Simulation summary

hexagonal SiGe (space group No. 187) by WC → volume 21.3 Å³/atom
In3Ga2P2Sb3 (space group C2), +0.8% biaxial strain in the (010) plane by DFT (PBEsol) → volume 28.4 Å³/atom
orthorhombic RbO₂Cl (space group No. 63), under biaxial strain of -0.5% in the (001) plane by DFT (r2SCAN) → volume 19.9 Å³/atom
cubic BiSnCu (space group No. 216), P = 4.5 GPa by PBEsol+D3(BJ) → volume 21.6 Å³/atom